Formula, Symmetry, System, Method, Remark, Result
SrMgAu, Pnma, "(010) surface, 4.5 Å film", PBEsol, -, work function 2.39 eV
ScZr₄N₄, I4/m, "C_N, 1 in 16", r2SCAN, -, "a 7.280 Å; c lattice constant 4.578 Å; ⟨d_NN⟩ (dopant site, 6-fold coordination) 2.284 Å; volume change per atom 0.574 %"
VW₈, I4/mmm, "(100)-oriented surface, 4.7 Å film", HISS, doubtful: it includes the strain energy of another functional's geometry, E_surf 4.73 J m⁻²
K₂FeGeTe₄, I-42m, -, MS-PBEl, -, maximum site-projected spin moment 3.397 Bohr magnetons
Cs₂PtF₆, Fm-3m, "(110)-oriented surface, 9.5 Å film", PET-OMat-S (machine-learned potential), -, E_surf 0.13 J m⁻²
Cd6Hg12Zn3Te19I2, Cm, close pair, r2SCAN+D4, doubtful: it includes the strain energy of another functional's geometry, pair association energy (negative favors association) 0.439 eV
CoCrP₂, P2₁/m, "(001)-oriented surface, 11.6 Å film", HSE03, "doubtful: the cells may be in different spin or electronic states, so their differences needn't come from the stated change", work function 5.45 eV
ordered SnS₁.₈Se₀.₂, P3m1, "In_Sn (site 5 of 5), 1 in 15", HSE06+D3(BJ), "doubtful: the run may have ended in a false, metastable or unconverged electronic or spin state", calculated width of the largest electronic gap close to E_F 1.563 eV; calculated ε(lowest unoccupied) − ε(highest occupied) 0.000 eV
V₃Rh₂Pt, P4/mmm, "(110)-oriented surface, 7.6 Å film", r2SCAN, -, average nearest-neighbour interatomic distance 2.546 Å; z_max − z_min of the slab's atomic positions 5.708 Å; minimum interatomic distance 2.452 Å
CsHSe, P21/m, "(010) surface, 11.1 Å film", r2SCAN+SOC, -, calculated energy band gap 3.16 eV
Au₂GeBi₂, P-1, "(100)-oriented surface, 7.9 Å film", PBEsol, -, average nearest-neighbour interatomic distance 2.717 Å; z_max − z_min of the slab's atomic positions 6.374 Å; minimum interatomic distance 2.567 Å
W4Mo2C3, Cm, "neutral W vacancy (site 1 of 3), 27-atom cell, from the pure elements", MS-PBEl, doubtful: it includes the strain energy of another functional's geometry, formation enthalpy 1.73 eV
TiSnTaS₆, Cm, "neutral Sᵢ, 27-atom cell, from the pure elements", HSE06+D3(BJ), doubtful: it includes the strain energy of another functional's geometry, formation enthalpy 1.29 eV
Sc₂PdAg, Fm-3m, "(110)-oriented surface, 9.4 Å film", r2SCAN+rVV10+SOC, -, E_surf 1.43 J m⁻²
Ga6P3AsSb2, P3m1, "Ge substituting for Sb (site 2 of 2), 1 in 6", LDA, -, calculated ε(lowest unoccupied) − ε(highest occupied) 0.000 eV
Sc₄FeGa₃, P4/mmm, "(110)-oriented surface, 11.3 Å film", PBEsol, -, work function 3.88 eV
Hf₈Si, I4/mmm, "(100)-oriented surface, 18.6 Å film", r2SCAN+SOC, doubtful: it includes the strain energy of another functional's geometry, E_surf 2.06 J m⁻²
Co₈N, Fm-3m, "(111)-oriented surface, 12.3 Å film", HISS, -, calculated energy band gap 0.00 eV
Ba5Bi2O2, C2/m, -, MACE-MPA-0+D3(BJ) (machine-learned potential), -, bulk modulus B 24 GPa
ZrSnS₂Te₂, -, "Br_S (next to 2 Sn and 1 Zr) in a sheet, 1 in 12", PBEsol, doubtful, work function 5.23 eV
cubic Mg₂Ge, -, "Sn_Mg, 1 in 32", HSE06, doubtful: it includes the strain energy of another functional's geometry, substitution energy 1.78 eV
ordered Si₀.₇₅Ge₀.₂₅S, C2, -, LDA, doubtful: it includes the strain energy of another functional's geometry, formation energy from the elements -0.41 eV atom⁻¹
Sr2TiRuO6, P4/mmm, -, SevenNet-0 (machine-learned potential), -, atomic volume 12.4 A^3/atom
Sr2MnO3Cl, P4/nmm, "(100) surface, 9.6 Å film", HSE06, -, maximum site-projected spin moment 3.503 Bohr magnetons
HfAuAg, P4/nmm, "(100)-oriented surface, 10.3 Å film", PET-OMAD-S (machine-learned potential), -, E_surf 1.75 J m⁻²
RhPtSi, F-43m, -, HSE06, -, mean density of states in a window of roughly ±0.4 eV centred on E_F 0.260 states/eV per atom
BaMg₆Ga₄, P-6m2, "neutral V_Ga (8-fold site), 33-atom cell", SCAN+rVV10, -, mean density of states in a window of roughly ±0.4 eV centred on E_F 0.330 states/eV per atom
Cs₂Ni₃S₄, Fmmm, "(110)-oriented surface, 5.0 Å film", HISS, "doubtful: the cells may differ in a second way, such as a distortion that only some of them made, so their differences needn't come from the stated change", calculated energy band gap 0.92 eV
Ba₂VO₄, I4/mmm, "(001)-oriented surface, 6.6 Å film", MS0, -, maximum site-projected spin moment 0.984 Bohr magnetons
Rh4NiZnIn2, P4/mmm, -, PBEsol+DMFT, -, highest long-lived on-site d-electron moment in the paramagnetic (PM) phase 0.777 Bohr magnetons; largest instantaneous d-shell moment m_inst 1.151 Bohr magnetons
Mn₂Te₃, P6₃/mcm, "(10-11)-oriented surface, 8.1 Å film", HLE17, -, mean density of states in a window of roughly ±0.2 eV centred on E_F 0.614 states/eV per atom; near-E_F spin polarization 21.89 %; maximum site-projected spin moment 4.121 Bohr magnetons
Zn₃N₂, Ia-3, "Ge_N (site 1 of 2), 1 in 16", LDA, -, calculated ε(lowest unoccupied) − ε(highest occupied) 0.000 eV